Calculations on a SrO/BaO superlattice (rock salt, (111) orientation) (3 and 1 cation planes in turn, stress-free, space group R-3m, pseudocubic axes a ≤ b ≤ c) with PBEsol on r²SCAN+rVV10 geometries (remark: not checked against measurements) yield an avg. Sr Born effective charge (BEC, aa component) of 2.47 e, a ⟨Z*bb⟩ of Sr of 2.47 e, a mean Sr Born charge Z* parallel to the c axis of 2.47 e, an avg. Ba Born effective charge (BEC, aa component) of 2.72 e, a ⟨Z*bb⟩ of Ba of 2.72 e and a mean Ba Born charge Z* parallel to the c axis of 2.72 e.